Computed values

We ran RPBE on a 2D slab of SbTaSe4 and found that its calculated bandgap energy is 0.00 eV.
We ran DFT-LDA on substitutional Fe on the Co site (FeCo) in orthorhombic CoNiF4 (space group Cmmm) (substitution level 1/4) and found that its D(E) averaged from about 0.4 eV below to about 0.4 eV above E_F is 0.863 states/eV per atom, its degree of spin polarisation around E_F is -48.59 %, its net spin magnetic moment per cell is 5.571 μ_B and its maximum site-projected spin moment is 3.753 μ_B.
We ran r2SCAN meta-GGA on trigonal Sn2PtS6 (space group P-3m1) and found that its calculated largest energy gap near the Fermi level is 0.854 eV and its calculated HOMO-LUMO gap is 0.854 eV.
When substitutional Ca on the Na site (CaNa) (4-fold site) in orthorhombic sodium chromate(VI) (space group Cmcm) (substitution level 1/12) is calculated with DFT (PBE), the net spin magnetic moment per cell is 1 μ_B and the maximum site-projected spin moment is 0.233 μ_B.